First-principles data

Compound  Space group  Case  Functional  Cell volume per atom [Å³/atom]
CuPt-ordered In<sub>0.5</sub>Ga<sub>0.5</sub>As  -  -  GGA-PBEsol  25.5
trigonal chromium molybdenum nitride CrMoN<sub>2</sub>  P3m1, trigonal  P3m1 ordered phase, 19% dissimilar pairs  MACE-MPA-0 (machine-learned potential)  9.2